Formula; Symmetry; System; Method; Remark; Result
beta-Ga₂O₃; C2/m; C–C defect pair (C_O–C_O), charge +1, spin 1/2, on the O site with 3 Ga at a mean 1.91 Å and the O site with 3 Ga at a mean 1.91 Å, about Ci symmetry, nucleus: O with 3 Ga at 1.83 to 1.95 Å, 2.72 Å from the atom with the most spin, mean of 2 alike; DD-PBE0 on HSE06 geometries; -; "isotropic ¹⁷O hyperfine coupling a -6.93 MHz; axial ¹⁷O hyperfine coupling b (A∥ = a + 2b) -3.13 MHz; quadrupole coupling eQVzz/h of ¹⁷O 5.14 MHz; net spin on the atom (in its Voronoi cell) 0.018 electrons"
F at the Σ3 (112)[1-10] symmetric tilt grain boundary in fcc Al; -; substituting for Al, 5.12 solute atoms per nm²; LAK + Landauer transport; "the same calculation in r2SCAN missed its lab check on pure metals' clean boundaries; the solute changed the boundary's structure; may not be converged"; "specific resistance added to the clean boundary's 0.392 fΩ m²; specific resistance 0.743 fΩ m²; mean electron reflection probability 50.7 %; Landauer conductance per area 0.6825 ×10¹⁵ S/m²"